crystal; symmetry; theory; remark; E_mix (ref. CsVF4 and CsCrF4, both P-62m) [meV/atom]
cesium vanadium chromium fluoride Cs3VCr2F12; #38; GGA-PBE; doubtful: it includes the strain energy of another functional's geometry; 1.187